DFT results

PBEsol+U gives ordered Mg₀.₂₅Cd₀.₂₅Zn₀.₅O in #156 a calculated bandgap energy of 0.52 eV.

LAK predicts that Ca2BiTaO6 in P4/mmm (on the lattice of Sr2BiTaO6) has a calculated bandgap energy of 0.00 eV.

PBE0@PBE predicts that willemite-II Si3N4 in I-43d (-1.5% biaxial strain in the (111) plane) has a calculated bandgap energy of 6.22 eV. When unstrained Si3N4 (amorphous) is measured, the band gap is 5.0 eV (298 K).

PBE0@PBE predicts that cubic GaAs has a calculated bandgap energy of 1.79 eV. As measured, it has a band gap of 1.35 eV (ZnS type, 298 K).

HSE06@PBE gives TaLiO₃ in #63 a calculated bandgap energy of 5.53 eV. In experiments on TaLiO3 (R3c), the band gap is 4.7 eV.

HSE06 hybrid DFT gives wurtzite InN (-4.5% biaxial strain in the (10-10) plane) a calculated bandgap energy of 0.73 eV. Measurements on unstrained InN (P63mc) find a band gap of 0.69 eV.

DFT (PBEsol) gives Hg₂AsF in #160 a calculated bandgap energy of 0.00 eV.

DFT (PBE) predicts that CuCrOS in Pm (+2.4% shear strain between [010] and [100]) (remark: doubtful: the cell may not be fully relaxed) has a calculated bandgap energy of 0.72 eV.

GW (G0W0@PBE) gives fluorite CdF₂ in #225 (at 1.5 GPa) a calculated bandgap energy of 5.63 eV. As measured, CdF2 (Fm-3m) at ambient pressure has a band gap of 8.0 eV (approximate).

r2SCAN meta-GGA gives B5P3N2 in R3m a calculated bandgap energy of 0.88 eV.

HSE06 hybrid DFT gives AgCuO in Cmme (at 2.5 GPa) (remark: doubtful: the step to a band edge, which was taken from another method's bands, may not hold here) a calculated bandgap energy of 1.40 eV.

HSE06@PBE gives SrZn2As2 in P-3m1 a calculated bandgap energy of 1.01 eV.